Formula	Symmetry	Method	Shear modulus [GPa]	Young's modulus [GPa]	Poisson ratio	Density [g/cm³]	Hydrostatic bulk modulus [GPa]	Universal anisotropy index
tetragonal ordered Hf0.5Ti1.5Mn	No. 123	r2SCAN	39.3	101	0.28	7.31	75.4	0.87